1. 4H-carborundum in P6<sub>3</sub>mc, P–Mg defect pair (P<sub>C</sub>–Mg<sub>Si</sub>), 4H polytype, charge -1, C3v symmetry: HSE06 at r2SCAN's lattice mean Mg–C distance (defect Mg to 3 C neighbours) 2.040 Å